Computed values

Pd2CoGe8 (No. 2)
functional: r²SCAN
volume: 17.7 Å³/atom

Rh4PtGa5 (P4/mmm), (110) surface, 8.3 Å film
functional: r²SCAN
surface energy: 1.38 J/m2

AuNiSr2N (No. 123)
functional: HSE
density of states within about 0.4 eV of the Fermi level: 0.392 states/eV per atom

Hg2Cd3STe4 (No. 160), substitutional indium on the mercury site (next to 4 Te), 1 in 8
functional: r²SCAN
lattice constant a: 4.564 Å
lattice constant c: 55.74 Å
mean distance from the doped site to its 4 nearest neighbours: 2.836 Å
change in volume per atom: 0.696 %

CoMo2Ti3 (No. 123)
functional: GGA-PBEsol
transverse speed of sound in a polycrystal: 2.268 km/s
elastic Debye temperature: 313.9 K

Cu2CeLiP2, (11-20)-oriented slab, about 8 Å thick, with Lu for the outermost Ce
functional: GGA-PBEsol
spin polarisation near the Fermi level: 74.31 %
largest spin moment on one atom: 0.653 μB

LiH2AsOF6 (No. 74), neutral vacant fluorine site (site 1 of 2), 44-atom cell
functional: r²SCAN
remark: doubtful: differences from other cells or methods may come from unequal k-meshes, smearings or other settings
largest spin moment on one atom: 0.175 μB

Al3AuY3Ge2(10-10) slab (No. 189), 18.1 Å film
functional: BEEF-vdW
remark: doubtful: it includes the strain energy of another functional's geometry
surface energy: 1.05 J/m2

Zn2Ti3O (No. 213)
functional: r2SCAN+rVV10
formation energy: -1.18 eV/atom

AuPt5Mg6 (No. 10), substitutional calcium on the magnesium site (next to 2 Au, 4 Mg and 6 Pt), 1 in 12
functional: SOGGA11
density of states within about 0.4 eV of the Fermi level: 0.257 states/eV per atom

TiLi2TeO6 (No. 146), substitutional cadmium on the lithium site (3-fold site), 1 in 8
functional: HSE
remark: doubtful: it includes the strain energy of another functional's geometry
substitution energy: 3.75 eV

Bi4SnS7 (No. 8)
functional: PET-MAD-S 1.6 (machine-learned potential)
volume: 26.7 Å³/atom